Computed values

DFT-r2SCAN predicts that Hf₃ZrO₈ [P4̄2m] (-1% uniaxial strain along [001]) has an ε_s of 79.1.
DFT-r2SCAN gives zinc-blende GaN [F-43m] (+1% biaxial strain in the (001) plane) an ε_s of 10.1. Measurements on unstrained GaN (zincblende, F-43m) find a static permittivity of 9.4 (300 K).
DFT (LDA) predicts that InGaAl₂N₄ [I4̄] has an ε_s of 9.8.
DFT-PBEsol predicts that KAlTe₂ [I4/mcm] (-2% biaxial strain in the (001) plane) has an ε_s of 9.8.
DFT-PBEsol gives ScInGa₂O₆ [P3̄m1] (-3% biaxial strain in the (10-10) plane, other dimensions held) an ε_s of 16.1.
DFT-PBEsol predicts that LiI [Fm3̄m] (at 2 GPa) has an ε_s of 10.8. Measurements on LiI (Fm-3m) at ambient pressure find a static permittivity of 16.904 (300 K).
DFT-PBEsol predicts that TiO₂ [Pnma] (-4.5% biaxial strain in the (001) plane) has an ε_s of 12.1. Experiment gives unstrained TiO2 (rutile, P42/mnm) a static permittivity of 173 (single crystal, along the principal crystal axis).
PBE+D3(BJ) predicts that rock-salt CsBr has an ε_s of 5.6. Experimentally, CsBr (CsCl type, Pm-3m) has a static permittivity of 6.51.
DFT-r2SCAN gives PbSi₂N₄ [I4̄2d] an ε_s of 15.3.
DFT-r2SCAN predicts that Ga2PAs [P-4m2] has an ε_s of 12.4.
DFT-PBE predicts that LuSiGeNbO₈ [I4̄m2] (at 4 GPa) has an ε_s of 16.3.
DFT-PBE gives MgTlH₃ [Pm3̄m] (+2% biaxial strain in the (110) plane) an ε_s of 138.9.
DFT-PBE predicts that K₂Te [Fm3̄m] (+5.4% shear strain between [001] and [110]) has an ε_s of 6.3.
DFT-PBEsol predicts that KZnLaH₆ [P3m1] (+1.5% shear strain between [0001] and [1-100]) has an ε_s of 25.1.
PBEsol+D3(BJ)-ATM predicts that fluorite ThO₂ (-1% biaxial strain in the (001) plane) has an ε_s of 18.5. Experimentally, unstrained ThO2 (Fm-3m) has a static permittivity of 18.6 (bulk material).
DFT (LDA) gives wurtzite AlAs [P6₃mc] (+1.5% uniaxial strain along [1-100]) an ε_s of 11.5. Experimentally, unstrained AlAs (F-43m) has a static permittivity of 10.06 (300 K).